Simulation summary

InGa3(BO3)4 [P21/c] | r2SCAN+rVV10 | elastic shear modulus 104 GPa | modulus of elasticity in tension 266 GPa
gallium iridium oxide GaIrO3 [R-3, #148] | r²SCAN | elastic shear modulus 78 GPa | modulus of elasticity in tension 212 GPa
barium aluminum telluride BaAl2Te4 [Fddd, #70] | r2SCAN+rVV10 | elastic shear modulus 16 GPa | modulus of elasticity in tension 40 GPa
Al2RbCs2AsSe3 [P21/m, #11] | r2SCAN+rVV10 | elastic shear modulus 11 GPa | modulus of elasticity in tension 29 GPa
intermetallic La3Ni6Zn5 [Immm, #71] | r²SCAN | elastic shear modulus 25 GPa | modulus of elasticity in tension 70 GPa
GdAsO3 [Pnma, #62] | r²SCAN | elastic shear modulus 42 GPa | modulus of elasticity in tension 111 GPa
LiSrLaTeO6 [Pc] | r²SCAN | elastic shear modulus 55 GPa | modulus of elasticity in tension 136 GPa
intermetallic Y2NiSn6 [Cmmm, #65] | r²SCAN | elastic shear modulus 43 GPa | modulus of elasticity in tension 107 GPa
intermetallic Sc2Fe3Co [R-3m, #166] | r²SCAN | elastic shear modulus 76 GPa | modulus of elasticity in tension 190 GPa
copper aluminum tin phosphide CuAlSn2P4 [I-4, #82] | r²SCAN | elastic shear modulus 46 GPa | modulus of elasticity in tension 115 GPa
Fe6Au2Si [I4/mmm] | r²SCAN | elastic shear modulus 55 GPa | modulus of elasticity in tension 150 GPa
titanium(IV) carbonate [P21/c, #14] | r²SCAN | elastic shear modulus 26 GPa | modulus of elasticity in tension 60 GPa
lithium nickel vanadate [P4122, #91] | r²SCAN | elastic shear modulus 74 GPa | modulus of elasticity in tension 188 GPa
CsBaSr2Ge4 [Pmmn] | r²SCAN | elastic shear modulus 17 GPa | modulus of elasticity in tension 43 GPa
intermetallic Hf2TaW3 [R-3m, #166] | r²SCAN | elastic shear modulus 90 GPa | modulus of elasticity in tension 238 GPa
Hf2SbSe6 [P-31m, #162] | r2SCAN+rVV10 | elastic shear modulus 20 GPa | modulus of elasticity in tension 50 GPa
C4HB3N3 [R-3m, #166] | r2SCAN+rVV10 | elastic shear modulus 106 GPa | modulus of elasticity in tension 256 GPa
Au3Ta16C8Sb3 [Imm2, #44] | r²SCAN | elastic shear modulus 94 GPa | modulus of elasticity in tension 246 GPa
YLa3Si4O13 [P-1, #2] | r²SCAN | elastic shear modulus 44 GPa | modulus of elasticity in tension 115 GPa
orthorhombic lanthanum rhodate | r²SCAN | elastic shear modulus 63 GPa | modulus of elasticity in tension 171 GPa
silver tantalum nickel selenide Ag2TaNiSe4 [P-42m, #111] | r²SCAN | elastic shear modulus 12 GPa | modulus of elasticity in tension 32 GPa
MoW3Sn4Ti6O32 [P1, #1] | r²SCAN | elastic shear modulus 31 GPa | modulus of elasticity in tension 82 GPa
intermetallic Cu3Ga2Al2 [P4/mmm, #123] | r²SCAN | elastic shear modulus 26 GPa | modulus of elasticity in tension 72 GPa
samarium ruthenium gallium germanide Sm3Ru2GaGe2 [Cmcm, #63] | r²SCAN | elastic shear modulus 43 GPa | modulus of elasticity in tension 111 GPa